Calculated properties

CuHg2GaTe2S2 in C2 by HSE (remark: doubtful: it includes the strain energy of another functional's geometry) → ΔE_mix vs. I-42m CuHg2GaS4 and I-42m CuHg2GaTe4 23.40 meV per atom
CuHg2GaTe3S in Cm by r²SCAN → ΔE_mix vs. I-42m CuHg2GaS4 and I-42m CuHg2GaTe4 19.71 meV per atom